Computed values

Crystal; Symmetry; Case; Method; Remark; Result; experiment
Sc₂Fe₃Si₅; P4/mnc, no. 128; (101) surface; DFT-r2SCAN; -; E_surf 1.55 J/m^2; -
VWCoNiB₂; Pmn2₁, no. 31; (011) surface, spin-restricted; DFT-r2SCAN; -; E_surf 3.78 J/m^2; -
W₂TeI₂; Cmcm, no. 63; -; optB86b-vdW; -; mean atomic volume 30.0 Å³/atom; -
TiO₂; I4/m, no. 87; -; DFT-r2SCAN; -; "mass density 3.85 g/cm^3; decomposition energy (negative if stable) 48 meV/atom; cohesive energy per atom 6.73 eV atom⁻¹"; TiO2 (phase not stated): density = 4.24 g/cm³ (ceramic, true density), cohesive energy = 1913 kJ/mol (atomisation enthalpy at 298 K)
Li₃GaN₂; Ia3̄, no. 206; -; DFT-r2SCAN; -; "mass density 3.61 g/cm^3; decomposition energy (negative if stable) -149 meV/atom; cohesive energy per atom 3.52 eV atom⁻¹"; density = 3.35 g/cm³ (powder)
Sr₂MnTiO₆; Fm3̄m, no. 225; -; r²SCAN+rVV10; -; net magnetization 0.00 Bohr magnetons per atom; -
BaSrSiO₄; P3, no. 143; (101̄0) surface; DFT-r2SCAN; perhaps lowered by a distortion; E_surf 0.87 J/m^2; -
α-MgSO₄; -; -; DFT-r2SCAN; -; formation enthalpy -2.12 eV atom⁻¹; formation enthalpy = -1284.9 kJ/mol, or -2.2195 eV/atom (298 K)
Ti12Ta6Sn5C12Sb4; P-62m; -; DFT-r2SCAN; -; formation enthalpy -0.71 eV atom⁻¹; -
La3GaN; Pm-3m; (110) surface; DFT-r2SCAN; -; vacuum work function 2.24 eV; -
TlBa₂F₇; R3̄, no. 148; silver at an interstitial site; DFT-r2SCAN; -; "change in cell volume induced by one extra silver atom -2.4 Å3; net spin moment change of the simulation cell after inserting one silver atom 0.00 μB"; -
fluorite-type MnF₂; -; -; r²SCAN+U; -; bulk modulus 116 GPa; MnF2 (rutile, P42/mnm): bulk modulus = 89.44 GPa (293 K, adiabatic, Hill average of single-crystal constants, pulse ultrasonic)
LiPb₃SiSe₄Br₃; P6₃, no. 173; (123̄0) surface; DFT-r2SCAN; perhaps lowered by a distortion; E_surf 0.26 J/m^2; -
Ni₄Be₂Zn₂Si; I4mm, no. 107; (001) surface; DFT-r2SCAN; -; E_surf 1.41 J/m^2; -
Fe2WO6; Pbcn; -; r²SCAN+U; -; calculated band gap 2.04 eV; -
Sm₂SiO₄(SeO₄); P1̄, no. 2; -; r²SCAN+rVV10; -; "EST(h⁺) 0.89 eV; hole polaron level above the VBM 2.12 eV"; -
Ti9Pt7N2; Pm-3m; (100) surface; DFT-PBEsol; -; E_surf 2.11 J/m^2; -
Fe₇Pd₃; P4/mmm, no. 123; -; DFT-r2SCAN; -; "maximum atomic magnetic moment μ_max 3.22 μB; saturation magnetization 1.93 T; magnitude of the spin polarisation of the Fermi-level density of states 69 %; magnetic energy difference ΔE = E_other − EFM (lowest-energy other order) 4 meV per magnetic atom"; -
CuMn₁₅Se₁₅I; Cm, no. 8; -; DFT-HSE06; -; "mass density 4.39 g/cm^3; decomposition energy (negative if stable) 26 meV/atom"; -
KBaRhMoO6; F-43m; (100) surface; DFT-r2SCAN; may be polar; E_surf 1.11 J/m^2; -
FeSi; Pnma, no. 62; (011) surface; DFT-r2SCAN; -; E_surf 1.89 J/m^2; -
Ac4C9; I-43d; -; DFT-r2SCAN; -; net magnetization 0.00 Bohr magnetons per atom; -
ZnV₃O₆; R3, no. 146; -; DFT-r2SCAN; -; formation enthalpy -2.44 eV atom⁻¹; -
TaCu2Si2; P-3m1; -; DFT-r2SCAN; -; net magnetization 0.00 Bohr magnetons per atom; -